With RPBE//r²SCAN+rVV10, we obtain for the reaction SiH3Cl(g) → SiH2Cl* + H* (dissociative adsorption) at two neighbouring rebonded atoms at a step's foot (bare Si and bare Si) on otherwise hydrogen-terminated Si(001) 2x1 surface with rebonded SB-type steps (4.73 nm² supercell) (remark: r2SCAN+rVV10 missed its lab check on barriers; a barrierless path may exist) an activation barrier (from the adsorbed state) of -0.06 eV, a transition-state energy (relative to the separated reactants) of 0.04 eV, a reverse barrier of 2.06 eV and an overall barrier (largest rise from any state to a later one) of 0.10 eV. Calculations on the reaction OH* + MeSH → SMe* + H2O (MeSH = methanethiol) on methylated a-SiO$_{2}$ representing SiOCH, with surface densities of 2.8 nm⁻² for Si-CH$_{3}$ and 1.4 nm⁻² for OH (surface cell area 1.45 nm²) with r²SCAN+rVV10 (remark: this method missed its lab check on barriers; one patch of a glass that a learned potential made; the slab may have a lower form) yield an activation barrier (from the adsorbed state) of 1.60 eV and a transition-state energy (relative to the separated reactants) of 1.05 eV.